Calculated properties

Ac2Ge3O9 (I23), start: HSE06 by G0W0@HSE06 => least direct gap by G0W0 from HSE06 4.25 eV, excess of the least direct gap over the band gap by G0W0 from HSE06 0.02 eV
HfGeTe₄ (#31), start: HSE06 by G0W0@HSE06 => least direct gap by G0W0 from HSE06 1.34 eV, excess of the least direct gap over the band gap by G0W0 from HSE06 0.11 eV
SnS (stannous sulfide) (#62), start: HSE06 by G0W0@HSE06 => least direct gap by G0W0 from HSE06 1.17 eV, excess of the least direct gap over the band gap by G0W0 from HSE06 0.51 eV; vs measured: smallest direct gap 1.3 eV (orthorhombic)